Computed values

Zn5Mg3S5Te3 (space group P3m1), neutral oxygen interstitial (O_i), 48-atom supercell, referenced to the pure elements by DFT-PBEsol => energy of formation -2.29 eV
Ti2HfC2N (space group I4mm), neutral carbon vacancy (VC) (next to 4 Hf and 2 Ti), 30-atom supercell, referenced to the pure elements by r²SCAN+SOC (remark: doubtful: it includes the strain energy of another functional's geometry) => energy of formation 1.06 eV
HgCd4S3Te2 (space group Cm), neutral mercury antisite on the tellurium site (HgTe) (next to 2 Cd and 2 Hg), 30-atom supercell, referenced to the pure elements by DFT-PBEsol => energy of formation 1.65 eV
ZrHfAsP (space group R3m), neutral nitrogen interstitial (N_i), 28-atom supercell, referenced to the pure elements by MS0 (remark: doubtful: it includes the strain energy of another functional's geometry) => energy of formation 0.60 eV
In3Au8 (space group C2/m), neutral neon interstitial (Ne_i), 33-atom host supercell, In-rich regime by TM (remark: doubtful: it includes the strain energy of another functional's geometry) => energy of formation 3.62 eV
WMo2Al (space group Fm-3m), neutral Al vacancy, 32-atom cell, from the pure elements by DFT-PBEsol => energy of formation 3.25 eV
NiCr4InSe8 (space group F-43m), neutral native indium interstitial (In_i), 28-atom supercell, referenced to the pure elements by SevenNet-l3i5 (machine-learned potential) => energy of formation 0.99 eV
TaTi2ZrGe2 (space group P4mm), neutral titanium vacancy (VTi), 24-atom supercell, referenced to the pure elements by DFT-r2SCAN => energy of formation 1.78 eV
Ga4In2P3As3 (space group P-4m2), neutral hydrogen interstitial (H_i), 24-atom supercell, referenced to the pure elements by PET-OMat-S (machine-learned potential) => energy of formation 1.28 eV
Nb4Ta2As3P3 (space group Cm), neutral tantalum vacancy (VTa) (next to 2 As and 4 P), 36-atom supercell, referenced to the pure elements by DFT-r2SCAN => energy of formation 3.82 eV
Pd9Hf2Mg (space group P4/mmm), neutral magnesium antisite on the hafnium site (MgHf), 24-atom supercell, referenced to the pure elements by PET-OMAD-S (machine-learned potential) => energy of formation 1.87 eV
TiTa2O6 (space group P42/mnm), neutral tantalum antisite on the titanium site (TaTi), 36-atom supercell, referenced to the pure elements by MACE-MPA-0 (machine-learned potential) => energy of formation 1.64 eV